We ran PET-OMat-S+D3(BJ) (machine-learned potential) on a (0001)-oriented surface of Te (P3121) (film thickness 11.9 Å) and found that its surface energy per unit area is 0.50 J/m².
When a (010)-oriented surface of B4 Fe1 (Pnnm) (film thickness 7.9 Å) is calculated with MACE-MPA-0 (machine-learned potential), the surface energy per unit area is 3.09 J/m².
We ran PBEsol on the (110) surface of Si3Ge2C3 (Fmm2) (11.9 Å film) and found that its surface energy per unit area is 1.73 J/m².
We ran PBE on a (100)-oriented surface of Cl5 Li2 Lu1 (I4/m) (film thickness 4.0 Å) (remark: doubtful: it includes the strain energy of another functional's geometry) and found that its surface energy per unit area is 0.49 J/m².
When a (010)-oriented surface of Au1 Cu1 Te1 (Cmcm) (film thickness 17.7 Å) is calculated with LDA (remark: doubtful: it includes the strain energy of another functional's geometry), the surface energy per unit area is 0.50 J/m².
When the (100) surface of K2Na3Cl5 (I4/mmm) (6.3 Å film) is calculated with PBE+D3 (remark: doubtful: it includes the strain energy of another functional's geometry), the surface energy per unit area is 0.39 J/m².
When the (11-20) surface of GaAl2As3 (P3m1) (8.0 Å film) is calculated with LDA (remark: doubtful: it includes the strain energy of another functional's geometry), the surface energy per unit area is 0.85 J/m².
When the (010) surface of Na2CuO2 (Immm) (9.1 Å film) is calculated with PBE, the surface energy per unit area is 0.59 J/m².